| compound | space group | functional | result |
|---|---|---|---|
| Ga2Cu6Ca | #123 | DFT (r2SCAN) | principal EFG component V_zz at the Ca site -0.03 ×10²¹ V/m² |
| Au4Cu2Ge | #65 | DFT (r2SCAN) | principal EFG component V_zz at the Cu site 2.53 ×10²¹ V/m²; EFG asymmetry (Cu) 0.29; size of the Cu NMR quadrupolar coupling C_Q 13.4 MHz; highest-frequency Cu NQR line 6.81 MHz; principal EFG component V_zz at the Ge site 4.62 ×10²¹ V/m²; EFG asymmetry (Ge) 0.39 |
| Ta2W | Cmcm | DFT (r2SCAN) | principal EFG component V_zz at the W site -1.41 ×10²¹ V/m²; EFG asymmetry (W) 0.91 |
| ZnAu3Cu4 | #71 | DFT (r2SCAN) | principal EFG component V_zz at the Zn site -1.19 ×10²¹ V/m²; EFG asymmetry (Zn) 0.80; size of the Zn NMR quadrupolar coupling C_Q 3.50 MHz; highest-frequency Zn NQR line 0.957 MHz |
| Al3In2RhLa3 | #189 | DFT (r2SCAN) | principal EFG component V_zz at the La site -6.02 ×10²¹ V/m²; EFG asymmetry (La) 0.79; size of the La NMR quadrupolar coupling C_Q 30.0 MHz; highest-frequency La NQR line 6.00 MHz; principal EFG component V_zz at the Rh site -4.47 ×10²¹ V/m²; EFG asymmetry (Rh) 0.00 |
| KMn4P3O12 | #62 | r2SCAN+U | principal EFG component V_zz at the K site 2.31 ×10²¹ V/m²; EFG asymmetry (K) 0.01; size of the K NMR quadrupolar coupling C_Q 3.37 MHz; highest-frequency K NQR line 1.69 MHz |
| LiAmSiO4 | P21/c | DFT (r2SCAN) | principal EFG component V_zz at the Li site -0.184 ×10²¹ V/m²; EFG asymmetry (Li) 0.27; size of the Li NMR quadrupolar coupling C_Q 0.178 MHz; highest-frequency Li NQR line 0.090 MHz; principal EFG component V_zz at the Si site 2.01 ×10²¹ V/m²; EFG asymmetry (Si) 0.38 |
| ZnCs2H4 | #62 | DFT (r2SCAN) | principal EFG component V_zz at the Zn site 0.64 ×10²¹ V/m²; EFG asymmetry (Zn) 0.55; size of the Zn NMR quadrupolar coupling C_Q 1.88 MHz; highest-frequency Zn NQR line 0.535 MHz |
| CrAl3Mg2S8 | #166 | DFT (r2SCAN) | principal EFG component V_zz at the Mg site -0.112 ×10²¹ V/m²; EFG asymmetry (Mg) 0.00; size of the Mg NMR quadrupolar coupling C_Q 0.541 MHz; highest-frequency Mg NQR line 0.162 MHz; principal EFG component V_zz at the Al site -0.31 ×10²¹ V/m²; EFG asymmetry (Al) 0.02 |
| GaFrSeS | #2 | r2SCAN+rVV10 | principal EFG component V_zz at the Se site -22.5 ×10²¹ V/m²; EFG asymmetry (Se) 0.32; principal EFG component V_zz at the S site -9.87 ×10²¹ V/m²; EFG asymmetry (S) 0.40; size of the S NMR quadrupolar coupling C_Q 16.6 MHz; highest-frequency S NQR line 8.50 MHz |
| FrAlS2O8 | #147 | DFT (r2SCAN) | principal EFG component V_zz at the Fr site 3.91 ×10²¹ V/m²; EFG asymmetry (Fr) 0.00; principal EFG component V_zz at the Al site 0.164 ×10²¹ V/m²; EFG asymmetry (Al) 0.00; size of the Al NMR quadrupolar coupling C_Q 0.581 MHz; highest-frequency Al NQR line 0.174 MHz |
| TiV2O4 | Fd-3m | r2SCAN+U | principal EFG component V_zz at the Ti site 0.84 ×10²¹ V/m²; EFG asymmetry (Ti) 0.11; size of the Ti NMR quadrupolar coupling C_Q 5.03 MHz; highest-frequency Ti NQR line 1.08 MHz; principal EFG component V_zz at the V site -0.083 ×10²¹ V/m²; EFG asymmetry (V) 0.64 |
| SrSiN2 | #33 | DFT (r2SCAN) | principal EFG component V_zz at the Sr site 5.46 ×10²¹ V/m²; EFG asymmetry (Sr) 0.54; size of the Sr NMR quadrupolar coupling C_Q 40.3 MHz; highest-frequency Sr NQR line 6.55 MHz; principal EFG component V_zz at the Si site 0.66 ×10²¹ V/m²; EFG asymmetry (Si) 0.83 |
| Co3Fe2 | #166 | DFT (r2SCAN) | principal EFG component V_zz at the Fe site -0.88 ×10²¹ V/m²; EFG asymmetry (Fe) 0.00 |
| In2YLa8 | #71 | DFT (r2SCAN) | principal EFG component V_zz at the Y site -6.59 ×10²¹ V/m²; EFG asymmetry (Y) 0.39; principal EFG component V_zz at the In site 4.56 ×10²¹ V/m²; EFG asymmetry (In) 0.55; size of the In NMR quadrupolar coupling C_Q 85.2 MHz; highest-frequency In NQR line 13.8 MHz |
| PtPd9Co2 | #123 | DFT (r2SCAN) | principal EFG component V_zz at the Co site -1.56 ×10²¹ V/m²; EFG asymmetry (Co) 0.00; size of the Co NMR quadrupolar coupling C_Q 15.8 MHz; highest-frequency Co NQR line 3.40 MHz |
| ZnPd6Sc | #123 | DFT (r2SCAN) | principal EFG component V_zz at the Sc site -0.92 ×10²¹ V/m²; EFG asymmetry (Sc) 0.00; size of the Sc NMR quadrupolar coupling C_Q 4.87 MHz; highest-frequency Sc NQR line 1.04 MHz; principal EFG component V_zz at the Zn site 0.53 ×10²¹ V/m²; EFG asymmetry (Zn) 0.00 |
| CaBi2O(PO4)2 | Pnma | DFT (r2SCAN) | principal EFG component V_zz at the Ca site -4.10 ×10²¹ V/m²; EFG asymmetry (Ca) 0.16; size of the Ca NMR quadrupolar coupling C_Q 4.05 MHz; highest-frequency Ca NQR line 0.865 MHz |
| SnCo2La4 | #9 | DFT (r2SCAN) | principal EFG component V_zz at the Sn site 6.26 ×10²¹ V/m²; EFG asymmetry (Sn) 0.35 |
| ZnAu | #198 | DFT (r2SCAN) | principal EFG component V_zz at the Zn site -2.55 ×10²¹ V/m²; EFG asymmetry (Zn) 0.00; size of the Zn NMR quadrupolar coupling C_Q 7.52 MHz; highest-frequency Zn NQR line 2.26 MHz |
| In2NiMg | #63 | DFT (r2SCAN) | principal EFG component V_zz at the Mg site -1.63 ×10²¹ V/m²; EFG asymmetry (Mg) 0.97; size of the Mg NMR quadrupolar coupling C_Q 7.84 MHz; highest-frequency Mg NQR line 2.09 MHz; principal EFG component V_zz at the Ni site -0.80 ×10²¹ V/m²; EFG asymmetry (Ni) 0.47 |
| NiCs2P2S6 | #14 | r2SCAN+rVV10 | principal EFG component V_zz at the Cs site 4.68 ×10²¹ V/m²; EFG asymmetry (Cs) 0.73; size of the Cs NMR quadrupolar coupling C_Q 0.388 MHz; highest-frequency Cs NQR line 0.079 MHz; principal EFG component V_zz at the Ni site 3.22 ×10²¹ V/m²; EFG asymmetry (Ni) 0.37 |
| YAlS3 | Ama2 | r2SCAN+rVV10 | principal EFG component V_zz at the Y site 2.56 ×10²¹ V/m²; EFG asymmetry (Y) 0.43; principal EFG component V_zz at the Al site 1.68 ×10²¹ V/m²; EFG asymmetry (Al) 0.36; size of the Al NMR quadrupolar coupling C_Q 5.97 MHz; highest-frequency Al NQR line 1.75 MHz |
| MgRaPH | #156 | DFT (r2SCAN) | principal EFG component V_zz at the P site -1.14 ×10²¹ V/m²; EFG asymmetry (P) 0.00; principal EFG component V_zz at the H site 0.194 ×10²¹ V/m²; EFG asymmetry (H) 0.00; size of the H NMR quadrupolar coupling C_Q 0.013 MHz; highest-frequency H NQR line 0.010 MHz |
| SnPbNa2S4 | #31 | r2SCAN+rVV10 | principal EFG component V_zz at the Na site -0.68 ×10²¹ V/m²; EFG asymmetry (Na) 0.43; size of the Na NMR quadrupolar coupling C_Q 1.70 MHz; highest-frequency Na NQR line 0.876 MHz; principal EFG component V_zz at the Pb site -30.4 ×10²¹ V/m²; EFG asymmetry (Pb) 0.41 |
| C12H6O2S2 | P21/c | r2SCAN+rVV10 | principal EFG component V_zz at the O site 14.3 ×10²¹ V/m²; EFG asymmetry (O) 0.33; size of the O NMR quadrupolar coupling C_Q 8.82 MHz; highest-frequency O NQR line 2.59 MHz; principal EFG component V_zz at the S site 18.8 ×10²¹ V/m²; EFG asymmetry (S) 0.85 |
| ScY2N3 | #164 | DFT (r2SCAN) | principal EFG component V_zz at the Y site -1.31 ×10²¹ V/m²; EFG asymmetry (Y) 0.00; principal EFG component V_zz at the Sc site 0.81 ×10²¹ V/m²; EFG asymmetry (Sc) 0.00; size of the Sc NMR quadrupolar coupling C_Q 4.32 MHz; highest-frequency Sc NQR line 0.926 MHz |
| PuLi2At6 | #162 | r2SCAN+rVV10 | principal EFG component V_zz at the Li site 0.00 ×10²¹ V/m²; principal EFG component V_zz at the At site 31.7 ×10²¹ V/m²; EFG asymmetry (At) 0.16 |
| CoCu2Cl5 | #8 | r2SCAN+U+rVV10 | principal EFG component V_zz at the Cu site -7.38 ×10²¹ V/m²; EFG asymmetry (Cu) 0.52; size of the Cu NMR quadrupolar coupling C_Q 39.2 MHz; highest-frequency Cu NQR line 20.5 MHz; principal EFG component V_zz at the Co site -7.30 ×10²¹ V/m²; EFG asymmetry (Co) 0.53 |
| CuPt6Sc | #123 | DFT (r2SCAN) | principal EFG component V_zz at the Sc site -0.56 ×10²¹ V/m²; EFG asymmetry (Sc) 0.00; size of the Sc NMR quadrupolar coupling C_Q 2.97 MHz; highest-frequency Sc NQR line 0.636 MHz; principal EFG component V_zz at the Cu site 0.63 ×10²¹ V/m²; EFG asymmetry (Cu) 0.00 |
| CrFeRbF6 | #5 | r2SCAN+U | principal EFG component V_zz at the Rb site -5.09 ×10²¹ V/m²; EFG asymmetry (Rb) 0.10; size of the Rb NMR quadrupolar coupling C_Q 16.4 MHz; highest-frequency Rb NQR line 8.23 MHz; principal EFG component V_zz at the Fe site 18.8 ×10²¹ V/m²; EFG asymmetry (Fe) 0.43 |
| Mn3Hf3Ge2Si | #189 | DFT (r2SCAN) | principal EFG component V_zz at the Hf site -6.12 ×10²¹ V/m²; EFG asymmetry (Hf) 0.05; size of the Hf NMR quadrupolar coupling C_Q 498 MHz; highest-frequency Hf NQR line 107 MHz; principal EFG component V_zz at the Mn site 1.18 ×10²¹ V/m²; EFG asymmetry (Mn) 0.05 |